According to r²SCAN+rVV10, Cr1 Cs2 Mn1 O4 [Cmc21, #36] has a computed least direct gap of 1.58 eV.
At the HSE level, IO2 [C2] shows a computed least direct gap of 3.70 eV.
According to HSE, Au1 K5 Sn4 [I-4, #82] has a computed least direct gap of 1.11 eV.
According to r²SCANh, lithium scandium oxide [I41/amd, #141] has a computed least direct gap of 5.51 eV, a density of 3.46 g/cm³ and an energy above competing phases of -68 meV/atom.
At the HSE level, lutetium oxide chloride [R-3m, #166] shows a computed least direct gap of 6.36 eV.
At the HSE level, Al1 O6 Y3 [Cmc21, #36] shows a computed least direct gap of 6.25 eV, a density of 4.98 g/cm³ and an energy above competing phases of 18 meV/atom.
At the HSE level, S1 Se2 Sr1 Zr1 [Pnma, #62] shows a computed least direct gap of 1.14 eV.
At the HSE level, F3 Pd1 Tl1 [Pm-3m, #221] shows a computed least direct gap of 3.60 eV.
According to HSE, AgHg2AuO4 [P-1] has a computed least direct gap of 1.71 eV.
At the r²SCAN+U level, Cd1 Ni2 O3 [P21/m, #11] shows a computed least direct gap of 1.65 eV.
According to r²SCAN+U, Zn2VO4 [Imma] has a computed least direct gap of 1.32 eV.
According to HSE, Bi1 Lu1 O6 W1 [P21, #4] has a computed least direct gap of 3.79 eV, a density of 8.93 g/cm³ and an energy above competing phases of 65 meV/atom.
At the HSE level, AgCuHgCl4 [I-4] shows a computed least direct gap of 2.01 eV, a density of 4.34 g/cm³ and an energy above competing phases of 23 meV/atom.
According to r²SCAN, K1 Mn4 Sb3 [P4/mmm, #123] has a computed least direct gap of 0.52 eV.
At the r²SCAN level, Al1 O8 Ta3 [Cmmm, #65] shows a computed least direct gap of 0.45 eV.
According to HSE, Al2 Be2 S5 [C2/c, #15] has a computed least direct gap of 3.50 eV.